crystal & space group & system & method & stiffness matrix element C44 [GPa] & free-carrier plasma energy averaged over all directions [eV] & (ρλ)_avg over directions [10⁻¹⁶ Ω m²] & Hill-averaged Poisson ratio & polycrystalline longitudinal elastic wave velocity v$_{l}$ [km/s] & polycrystalline shear wave velocity [km/s] \\
\hline
YHg & #221 & with the lattice vectors of YZn & GGA-PBEsol & 55.99 & 4.884 & 9.784 & 0.378 & 3.890 & 1.724 \\